First-principles data

chalcopyrite ZnGeP2, under biaxial strain of +1% in the (110) plane by HSE06 hybrid DFT → theoretical smallest direct gap 2.123 eV, energy relative to the unstrained cell 2.280 meV/atom, mean in-plane stress, positive in tension 1.791 GPa [experiment: unstrained ZnGeP2 (chalcopyrite, I-42d): smallest direct gap = 2.34 eV (298 K, at Gamma)]
ordered Zr0.5Ti0.5Se2 (C2/m) by r2SCAN meta-GGA (remark: doubtful: it includes the strain energy of another functional's geometry) → energy of formation -1.4 eV per atom
Al2LiHf3 (P4/mmm) by DFT (PBEsol) (remark: without LO-TO splitting) → top optical phonon 392 cm⁻¹
Sn2InAg (P4/mmm) by TM → energy of formation 0.0 eV per atom
PdPt6Ti (P4/mmm), under biaxial strain of -2% in the (001) plane by EAM (force field) (remark: without LO-TO splitting) → top optical phonon 259 cm⁻¹
Fe2CoIr6 (P-31m), +1.5% biaxial strain in the (0001) plane by WC → density of states within about 0.2 eV of the Fermi level 1.041 states/eV per atom, spin polarisation near the Fermi level -10.58 %, largest spin moment on one atom 2.517 μB
CrC (Fm-3m) by r2SCAN meta-GGA → volume 9 Å³ per atom
LiRbSe (P4/nmm) by PET-OMat-S (machine-learned potential) → volume 27 Å³ per atom
YZr2B6 (P6/mmm) by DFT (PBEsol) (remark: without LO-TO splitting) → top optical phonon 780 cm⁻¹
Nb2Ta2ZrHf3Ge4 (C2) by SevenNet-l3i5 (machine-learned potential) → energy of formation -0.6 eV per atom
Li2Rb2TeSe (Imma), +2% [001] uniaxial strain by r2SCAN meta-GGA → lowest optical phonon at the zone centre (negative if imaginary) 55.28 cm⁻¹, mean electronic relative permittivity 3.918, long-wavelength refractive index (mean over directions) 1.979
Ru2SiP (P4/mmm) by r2SCAN meta-GGA → density 8.653 g/cm³, mean distance to the nearest neighbour 2.529 Å, lattice constant a 2.929 Å, lattice constant c 5.845 Å, mean distance from the Si site to its 14 nearest neighbours 2.696 Å
AgRbSe (P4/nmm) by SG4 → energy of formation -0.6 eV per atom
Ac4N2S3 (C2/m) by TASK → theoretical smallest direct gap 2.276 eV
CsNaZnO2 (C2/c) by DFT (PBEsol) → mean electronic relative permittivity 3.847, long-wavelength refractive index (mean over directions) 1.962
RhRuReGe (F-43m) by HSE12 → volume 14 Å³ per atom